Computed values

CH₂CHCCH adsorbed on Ti₅Si₃(0001) exposing both Si and Ti atoms; rev-vdW-DF2 (remark: the program warned about an electronic state); ΔE_ZPE upon adsorption 0.06 eV; Bader net charge Q_ads -1.77 e; adsorption-induced work function shift Δφ for a surface area of 1.44 nm² per adsorbate -0.27 eV; largest harmonic frequency of the adsorbed species 3127 cm-1
atomic iodine adsorbed on Si-terminated Mo₅Si₃(110); rev-vdW-DF2; ΔE_ZPE upon adsorption 0.02 eV; Bader net charge Q_ads -0.34 e; adsorption-induced work function shift Δφ for a surface area of 1.01 nm² per adsorbate -0.07 eV; largest harmonic frequency of the adsorbed species 128 cm-1
Al(CH₃)₂F adsorbed on RuAl(110) exposing both Al and Ru atoms; rev-vdW-DF2 (remark: some starts fell apart, so it may be short-lived); ΔE_ZPE upon adsorption 0.02 eV; Bader net charge Q_ads 0.01 e; adsorption-induced work function shift Δφ for a surface area of 1.01 nm² per adsorbate -0.15 eV; largest harmonic frequency of the adsorbed species 3015 cm-1
SiH2F2 adsorbed on Si-terminated HfSi(210) (axes b < c < a); rev-vdW-DF2 (remark: some starts fell apart, so it may be short-lived); ΔE_ZPE upon adsorption 0.01 eV; Bader net charge Q_ads -0.72 e; adsorption-induced work function shift Δφ for a surface area of 1.07 nm² per adsorbate 0.68 eV; largest harmonic frequency of the adsorbed species 1546 cm-1
Al(N(CH₃)₂)(C₂H₅)₂ adsorbate on the Al-terminated ZrAl₃(110) surface (D0₂₃ structure); rev-vdW-DF2 (remark: some starts fell apart, so it may be short-lived); ΔE_ZPE upon adsorption 0.02 eV; Bader net charge Q_ads -1.09 e; adsorption-induced work function shift Δφ for a surface area of 1.47 nm² per adsorbate -0.53 eV; largest harmonic frequency of the adsorbed species 3013 cm-1
SiF3CH3 adsorbed on Ni/Si-terminated NiSi(010) (axes b < a < c); rev-vdW-DF2; ΔE_ZPE upon adsorption 0.01 eV; Bader net charge Q_ads -0.06 e; adsorption-induced work function shift Δφ for a surface area of 1.16 nm² per adsorbate -0.04 eV; largest harmonic frequency of the adsorbed species 3036 cm-1
Zr(CH3)2Cp2 adsorbed on Si-terminated ZrSi2(021) (axes c < a < b); rev-vdW-DF2; ΔE_ZPE upon adsorption 0.05 eV; Bader net charge Q_ads -0.11 e; adsorption-induced work function shift Δφ for a surface area of 1.53 nm² per adsorbate -1.61 eV; largest harmonic frequency of the adsorbed species 3161 cm-1
CH₃CHCH₂ on the Al-terminated (10-11) surface of Ni₂Al₃; rev-vdW-DF2; ΔE_ZPE upon adsorption 0.01 eV; Bader net charge Q_ads -1.35 e; adsorption-induced work function shift Δφ for a surface area of 1.21 nm² per adsorbate 0.19 eV; largest harmonic frequency of the adsorbed species 2963 cm-1
Al(dmap)(CH3)2 adsorbed on Al/Cu-terminated η2-CuAl(001) (axes b < c < a), dmap: 1-dimethylamino-2-propoxide; rev-vdW-DF2; ΔE_ZPE upon adsorption 0.02 eV; Bader net charge Q_ads -0.55 e; adsorption-induced work function shift Δφ for a surface area of 1.48 nm² per adsorbate -0.92 eV; largest harmonic frequency of the adsorbed species 3032 cm-1
NO on the Si/Ti-terminated C54 TiSi₂(131) surface (a < b < c setting); rev-vdW-DF2; ΔE_ZPE upon adsorption 0.06 eV; Bader net charge Q_ads -1.71 e; adsorption-induced work function shift Δφ for a surface area of 1.11 nm² per adsorbate 0.37 eV; largest harmonic frequency of the adsorbed species 916 cm-1